Simulation summary

crystal	space group	case	method	calculated band gap E_g [eV]
monoclinic HfZrTiSe6	Cm	+2% strain along [100], no Poisson relaxation	HSE06+D3	0.78
rhombohedral W2CoCuAl4	R-3m	-	HSE06	0.00
tetragonal TaRu	P4/nmm	-	optB88-vdW	0.00
tetragonal RbMgCuTe2	I-4m2	-	HSE06	2.60
monoclinic Ag2ZnSiSe2Te2	C2	-	MVS	1.44
C2N2S3	Pnma	-	HSE06+D3	3.94
NbW3Se7Te	P3m1	-1.5% uniaxial strain along [1-100]	GFN1-xTB (tight binding)	0.00
Ta5Al	C2/m	at 6 GPa	r2SCAN	0.00